First-principles data

r²SCAN+rVV10 predicts that a C atom (in CH3; bonded to 3 H, and to 2 Mo of the surface) of reacted Hf(MeCp)2Me(OMe) (split into C13H17HfO (on Mo and O) and CH3 (on Mo)) on Mo(110), with half a layer of O in threefold hollows (2×1) (coverage 0.55 per nm²) (remark: other products may be lower) has a minimum C–H bond length of 1.09 Å, a largest bonded C–H distance of 1.10 Å, a smallest r(C–Mo) to a substrate atom of 2.25 Å, a longest adsorbate–surface C–Mo bond of 2.46 Å and a height above the topmost non-hydrogen atom of the adsorbate-free surface of 0.9 Å.
optB86b-vdW on r²SCAN geometries predicts that Hf diffusion via vacancies in Ti3SiC2 (space group P6_3/mmc) (substitutional on the Si site, paired with V_Si) (remark: not checked against measurements; activation energies built on it missed their lab check) has a migration barrier within the (001) plane of 0.97 eV and an energy of the highest solute–vacancy exchange transition state above the lowest-energy solute–vacancy pair of 0.97 eV.
r²SCAN+rVV10 gives HNMe2 adsorbed on fluorinated anatase TiO2(001), with 4.7 terminal F per nm² (not dissociated, surface concentration 0.78E14 cm-2) (remark: the real surface's reconstruction is left out) an adsorption-induced deformation energy of the surface of 0.76 eV, an E(adsorbate in adsorbed geometry) − E(relaxed free adsorbate) of 0.05 eV, an adsorbate-surface interaction energy E_int at the adsorbed geometry of -2.44 eV and a non-local dispersion part of the adsorption energy of -0.35 eV.
harmonic transition-state theory on r²SCAN+rVV10//rev-vdW-DF2 gives the elementary step Al(CH3CH(CH2)CH3)3I(ads) → Al(CH3CH(CH2)CH3)2I(ads) + CH3CH(CH2)CH3(ads) on ZrAl3(110) (D0₂₃ structure, Al termination) (remark: the same calculation in rev-vdW-DF2 missed its lab check on barriers; an earlier saddle may be higher; the saddle is mainly another motion than the bond's breaking) a log10 of the site-normalized backward rate constant in s⁻¹ at unit coverages, 300 °C of 0.4.
r²SCAN+rVV10//rev-vdW-DF2 predicts that CHCHCHCHCHCCHCH* → CHCHCHCHCCHCH* + CH* on the Al/Cu-terminated η2-CuAl(001) surface, indexed with b < c < a (remark: the same calculation in rev-vdW-DF2 missed its lab check) has a barrier height from the adsorbed reactant to the transition state of 1.34 eV.
LAK on r²SCAN geometries predicts that an O atom (bonded to 2 In and 2 Zn; 3.74 Å from the defect) at interstitial H (charge -1; as a hydroxyl; nearest metals Zn at 2.5 Å, In at 2.7 Å, In at 2.8 Å, In at 3.0 Å and Zn at 3.1 Å) in amorphous phase of In-Ga-Zn-O with 2:1:2 cation stoichiometry (remark: such values missed their lab check; a learned potential made the glass; metals trap two of the electrons, and in HSE06 such forms are almost never as stable as charge +1; includes a lasting rearrangement of the glass) has a ¹⁷O C_Q of 2.40 MHz.
RPBE ΔSCF on r²SCAN+rVV10 geometries predicts that an N atom (in C7H13N2Ti; bonded to 2 H and Ti; accepting an H bond from N, donating an H bond to N) of the adsorbed product of the step N-Ti(C5H5)(NMe2)2* + NH3 → N-Ti(C5H5)(NH2)(NMe2)* + HNMe2 (earlier: TiCp(NMe2)3 binds at N-H and loses NMe2 as HNMe2) on NH-terminated TiN(111) (1 ML of NH on the sites of the next N layer) (areal coverage of 1.08 per square nanometer) (remark: not checked against measurements; an idealized termination; the product may have lower forms; the hole is probably overscreened in this small cell) has a N 1s BE shift from N with 3 bonded H neighbors in NH3 vapor (WF of the adsorbate-free surface added) of -5.03 eV.
PBE0-D3(BJ)//ωB97X-D3(BJ) gives Rh(NH2)F5 + NH3 → Rh(NH2)2F4 + HF (gas-phase protonolysis) (remark: the same calculation in ωB97M-V missed its lab check on transition metals' reaction enthalpies; spin-contaminated) a ΔrH(298 K) of -131.4 kJ/mol.
r²SCAN on HSE06 geometries gives Ga replacing Ge in tetragonal GeO2 (charge 0, spin 1/2, about Cs symmetry, nucleus: O with 3 Ge at 1.86 to 1.92 Å, 2.66 Å from the atom with the most spin, mean of 2 alike) (remark: in a test radical the isotropic part was over 25% off the all-electron value) a ¹⁷O isotropic hyperfine coupling constant of -2.84 MHz and a uniaxial hyperfine constant b of the oxygen-17 nucleus (A∥ = a + 2b) of -5.11 MHz.
RPBE//rev-vdW-DF2 predicts that Rh(cyclo[CH2CH2CHCHCH2CHCHCH])(EtCp) adsorbed on Rh(100) (remark: the same calculation in rev-vdW-DF2 missed its lab check; a bond is so stretched that an adsorbate may be little more than its pieces) has a ΔEf (vs. Rh(s), CH4(g), H2(g)) of 17.11 eV.
r²SCAN predicts that a Ga atom (neighbours O at 1.87, 1.89, 1.96, 1.97 and 2.03 Å; nearest metal Ga at 2.97 Å; 3.92 Å from the defect) at an O vacancy (charge +2; the missing O was bonded to 3 Ga; nearest metals Ga at 2.1 Å, Ga at 2.4 Å, Ga at 3.0 Å, Ga at 3.1 Å and Ga at 3.6 Å) in amorphous In-Ga oxide (In:Ga = 1:5) (remark: not checked against measurements; a learned potential made the glass; includes a lasting rearrangement of the glass; without the cell's charged background, about 0.2 eV higher per unit of positive charge; with the core hole its sign may differ) has an initial-state gallium 1s core-electron binding energy minus its mean value in the film without defects of -0.39 eV and a Ga 1s BE shift (initial state only, same atom, defective minus pristine) of -0.40 eV.
RPBE predicts that a supported Fe_6 cluster on bare RuO2(110) (lowest-energy geometry found, no chemical reaction with the support) (remark: the same calculation in r2SCAN+rVV10 missed its lab check; rests on an intact structure that is metastable against reacting with the surface; the slab's magnetism may be an artefact) has an energy gain per atom on clustering of isolated adatoms (positive if clustering is favourable) of 0.16 eV, an energy to remove one atom from the cluster as an isolated adatom of -0.02 eV, an energy per metal atom referenced to the bulk phase of the metal of 0.77 eV, an energy released per atom on forming the adsorbed cluster from free gas-phase atoms (positive if exothermic) of 3.50 eV, an E_frag (4 + 2 atoms, fragments adsorbed) of 0.39 eV and an E_frag (3 + 3 atoms, fragments adsorbed) of 0.41 eV.
rev-vdW-DF2 gives atomic Cl on the Si/Ti-terminated C54-TiSi2(131) surface (axes a < b < c, 1.4 Cl atoms/nm², most stable site) (remark: this method missed its lab check on pure metals) a reaction energy of HCl(g) → Cl* + ½ H2(g), negative if exothermic of -2.02 eV.
RPBE on rescaled r²SCAN geometries gives cleavage fracture on (111) planes in CoAl (space group Pm-3m) (split across an interplanar gap of 0.81 Å, exposing aluminum on one face and cobalt on the opposite face) (remark: not checked against measurements; alternating moments, which are left out, would lower it) an unrelaxed cleavage energy (total for both faces) of 5.17 J/m2 and an ideal cleavage strength (rigid separation, estimated at the opening where the r2SCAN stress peaks) of 31.5 GPa.
HSE06 ΔSCF on r²SCAN+rVV10 geometries gives an N atom (in C10H31N5Ta; bonded to H, 2 C and Ta) of reacted Ta(NMe2)5 (turned into C10H31N5Ta (with H from the slab, on O)) on a-SiO2 functionalized with OH at 4.1 groups/nm² (areal coverage of 0.69 per square nanometer) (remark: not checked against measurements; one small patch, and a learned potential made the glass; the surface is metastable, as it has a lower form; other products may be lower) a nitrogen 1s core-level binding-energy shift relative to N bonded to 2 C and Ta in gaseous Ta[N(CH3)2]5, mean of 5 atoms of this kind of 2.07 eV.
r²SCAN on r²SCAN+rVV10 geometries gives a P atom (bonded to 4 W of the surface) of reacted PCl3 (split into P (on W) and 3 × Cl (on W)) on bare W(110) (coverage 0.88 per nm²) (remark: other products may be lower) an initial-state Bader charge of P (no core hole) of -0.81 e, a final-state Bader charge of P, including the core-hole charge of -0.90 e and a Bader electrons gained by the adsorbate upon core-hole creation (overestimates the charge transfer) of 1.09.
HSE06 on r²SCAN geometries predicts that a Zn atom (bonded to 4 O; 3.22 Å from the defect) at an O vacancy holding one H (charge -1; as H on metal; the missing O was bonded to 1 In and 3 Zn; nearest metals Zn at 1.8 Å, Zn at 2.0 Å, Zn at 2.2 Å, In at 2.7 Å and Zn at 3.0 Å) in In-Zn-O in the amorphous phase (In:Zn at. ratio 1:5) (remark: such values missed their lab check; a learned potential made the glass; it may ionize in a larger cell; metals trap two of the electrons, and in HSE06 such forms are almost never as stable as charge +1; includes a lasting rearrangement of the glass) has an electric quadrupole interaction constant C_Q(⁶⁷Zn) of 18.7 MHz.
r²SCAN predicts that B on Ga's site next to Te on As's site in zinc-blende GaAs (space group F-43m) (charge +1) (remark: such values missed their lab check, which had only other elements; one k-point can split like atoms by about 0.3 eV) has an initial-state Ga 2p core-level shift (CLS) in binding energy vs. pristine bulk, mean over 3 atoms 3.4 Å from the defect centre of 0.48 eV, an initial-state Ga 2p core-level shift (CLS) in binding energy vs. pristine bulk, mean over 6 atoms 4.1 Å from the defect centre of 0.30 eV and an initial-state Ga 2p core-level shift (CLS) in binding energy vs. pristine bulk, mean over 3 atoms 4.8 Å from the defect centre of 0.20 eV.
r²SCAN+rVV10 predicts that the reaction GeH3C4H9(g) → GeH2C4H9* + H* (dissociative adsorption) at the two atoms of one dimer (bare Ge and bare Ge) on Ge(001)-(2×1) with all other surface sites capped by H (2.56 nm² surface cell) has a transition-state interatomic distance of the Ge–Ge bond made in the reaction of 3.00 Å, a transition-state interatomic distance of the H–Ge bond made in the reaction of 1.68 Å, a d(Ge–H) at the TS (bond cleaved) of 1.81 Å and a minimum possible magnitude of the imaginary frequency at the saddle point of 145 cm-1.
r²SCAN predicts that Ru (space group Fm-3m) (uniaxial deformation normal to the (110) planes, Poisson effect suppressed) (remark: run without spin, though a magnetic state lies lower at the highest stress; past the first instability in r2SCAN) has a ΔV/V0 at 6% tensile strain of 6.0 %, a ΔV/V0 at 9% tensile strain of 9.0 %, a ΔV/V0 at 12% tensile strain of 12.0 %, a ΔV/V0 at 15% tensile strain of 15.0 %, a ΔV/V0 at 18% tensile strain of 18.0 % and a ΔV/V0 at 21% tensile strain of 21.0 %.
RPBE//r²SCAN+rVV10 predicts that the removal of one surface atom as AlF3(g) on AlN(10-10) terminated by one F per top Al and one H per top N, with 3.2 N/nm² substituted by 3 F apiece (0.93 nm² surface cell) (remark: not checked against measurements; a rebuilt layer, which a real surface needn't reach; an upper bound) has a ΔE_rem (minimum over sites found, any ligands supplied by the surface) of 1.05 eV.
r²SCAN+rVV10//rev-vdW-DF2 predicts that the reaction 1/2 [Cu(iPr-amd)]2(g) + 7/2 [AlH(CH3)2]2(g) → CuAl2(s) + Al(iPr-amd)(CH3)2(g) + 4 Al(CH3)3(g) + 7/2 H2(g) (iPr-amd: N,N'-diisopropylacetamidinate) (remark: this method missed its lab check, putting depositions too far uphill) has a ΔEel for the reaction of -0.13 eV, a Gibbs reaction energy at 200 °C, all gases at 1 bar each of -3.42 eV, a Gibbs reaction energy at 300 °C, all gases at 1 bar each of -4.05 eV and a Gibbs reaction energy at 400 °C, all gases at 1 bar each of -4.68 eV.
RPBE predicts that a single Ru adatom at a B step (with a triangular microfacet) of Au(111) (remark: the same calculation in r2SCAN+rVV10 missed its lab check on barriers; a lower site may have been missed; the adatom is metastable, as it's lower once it enters or rearranges the surface) has a diffusion barrier for hops on the terrace above the step of 0.145 eV, an activation energy for adatom hopping along the foot of the step of 0.507 eV, an E_hop for descent over the step (from the upper edge) of 0.311 eV, a Schwoebel barrier for hopping over the step edge (descent saddle less terrace saddle) of 0.128 eV, a descent saddle-point energy for the exchange mechanism, relative to the upper-edge adsorption site of 0.008 eV and an Ehrlich–Schwoebel barrier for exchange (step-descent saddle energy minus terrace saddle energy) of -0.174 eV.
RPBE ΔSCF on r²SCAN+rVV10 geometries gives a surface O atom (bonded to 2 Ir, and to Ti of the adsorbate; 0.3 Å above the adsorbate-free surface's top heavy atom) beside reacted TiBr4 (split into Br3Ti (on Ir and O) and Br (on Ir)) on (2×2) phase of fcc-site O on Ir(111) at 1/4 ML coverage (areal coverage of 0.98 per square nanometer) (remark: its lab check passed, but had no case like this; other products may be lower) an O 1s BE (vs. EF, one-point calibration to experiment) of 529.83 eV.
r²SCAN predicts that an O atom (bonded to 2 In and 2 Ga; to 2 In and 1 Ga without the defect; 3.39 Å from the defect) at an O vacancy (charge +2; the missing O was bonded to 1 In and 2 Ga; nearest metals In at 2.4 Å, Ga at 2.5 Å, Ga at 2.6 Å, Ga at 2.8 Å and Ga at 3.2 Å) in amorphous In-Ga oxide (In:Ga = 1:2) (remark: such values missed their lab check; a learned potential made the glass; includes a lasting rearrangement of the glass) has a ¹⁷O C_Q of -1.98 MHz and a quadrupole asymmetry parameter η of 0.78.
DD-PBE0 on HSE06 geometries predicts that a W–Sn defect pair (W(Hf)–Sn(Hf)) in monoclinic HfO2 (charge -1, spin 1/2, about C1 symmetry, nucleus: O with 2 Hf at 2.01 to 2.09 Å and 1 Sn at 2.09 Å, 3.85 Å from the atom with the most spin) (remark: this charge is never the stable one; may be spin-contaminated) has a ¹⁷O isotropic hyperfine coupling constant of 66.9 MHz, a uniaxial hyperfine constant b of the oxygen-17 nucleus (A∥ = a + 2b) of 8.85 MHz, a ¹⁷O quadrupolar coupling constant CQ of -2.60 MHz and a site spin magnetisation (Voronoi-cell integration) of -0.057 electrons.
rev-vdW-DF2 gives SiH2Cl2 on clean Re(0001) (not dissociated, surface concentration 0.95E14 cm-2) (remark: the same calculation in r2SCAN+rVV10 missed its lab check; partly dissociated, with a bond stretched by over 18%; at best metastable, as a reacted form is lower in r2SCAN+rVV10) an adsorption energy (negative if bound) of -2.60 eV.
HSE06-D3(BJ)//r²SCAN+rVV10 predicts that the reaction Al* + 3 F* + 2 Hdmae(g) → AlF(dmae)2(g) + 2 HF(g) (dmae = 2-dimethylaminoethoxide) at the added Al atom (originally bonded to 5 F) on α-AlF3(01-12) with one added AlF3 unit (1.92 nm² cell) (remark: r2SCAN+rVV10 missed its lab check on which materials etch) has an overall ΔE per removed atom of 2.20 eV.
r²SCAN-D4/SMD//B3LYP-D4 predicts that the aqueous cleavage of the Sc-N bond of ScCl2(H2O)-NHSc(OH)2(H2O) (a cluster model of ScN) by H3PO4 (3 further explicit waters, etchant at 1 mol/L, a path on which the metal first binds the new group) (remark: this method missed its lab check; rough, as its top isn't a saddle; the metal has fewer neighbors than in many solids, so may react far more easily than its film; the metal may hold too few waters; ωB97M-V's barriers on metals are below measured ones; forms with a further bridge, which can be much lower, were left out) has an effective activation Gibbs energy at 25 °C (maximum rise above the lowest preceding minimum, reactants and off-path minima included) of 67.6 kJ/mol and a log10 of the reaction rate per bond in 1/s from the Eyring equation at 25 °C with 1 M etchant of 0.9.
RPBE on r²SCAN geometries predicts that Fe dissolved in V2N (space group P-31m) (chemical potentials bounded by the elemental phases or spontaneous vacancy formation, competing compounds not considered) (remark: the same calculation in r2SCAN missed its lab check) has an activation energy for V-vacancy-mediated diffusion at equilibrium under V-rich conditions, referenced to the most stable site of 4.56 eV and an equilibrium activation energy Q for diffusion via V vacancies in the N-rich limit, measured from its lowest-energy site of 3.29 eV.
DD-PBE0 on HSE06 geometries predicts that P on Si's site in ZrSiO4 (space group I41/amd) (charge -2, spin 1/2, about C1 symmetry, nucleus: P with 3 O at 1.65 to 1.83 Å and 1 Si at 2.45 Å, part of the defect and with the most spin) (remark: this charge is never the stable one; the isotropic part lacks core polarization) has an isotropic ³¹P hyperfine coupling constant of 1813 MHz and a dipolar ³¹P hyperfine coupling T (A∥ = A_iso + 2T) of 186 MHz.
r²SCAN on HSE06 geometries predicts that a Ni–S defect pair (Ni(i)–S(Si)) in c-Si (charge +1, spin 1/2, about C1 symmetry, nucleus: Ni with 1 S at 2.22 Å and 5 Si at 2.28 to 2.57 Å, part of the defect and with the most spin) has a site spin magnetisation (Voronoi-cell integration) of 0.190 electrons.